First-principles data

Compound, Symmetry, Theory, Result
Ta₄C₃, #160, r2SCAN meta-GGA, mean Bader charge (Ta) 1.48 e; mean Bader charge (C) -1.97 e
Sc3S4, C2/m, r2SCAN meta-GGA, interband ε2 (0.5 eV) 21; interband ε2 (0.75 eV) 11; interband ε2 (1 eV) 5.6; interband ε2 (1.25 eV) 4.7; interband ε2 (1.5 eV) 2.8; interband ε2 (2 eV) 0.96
LaScIn₂, #123, r2SCAN meta-GGA, states at the Fermi level 0.59 per eV per atom
Sr₄Pt₃Si, #25, r2SCAN meta-GGA, "electrons per atom (filled shells, Pt 5d) 9.4; band centre from the Fermi level (filled shells, Pt 5d) -2.80 eV; electrons per atom (filled shells, Si 3p) 3.6; band centre from the Fermi level (filled shells, Si 3p) -2.32 eV"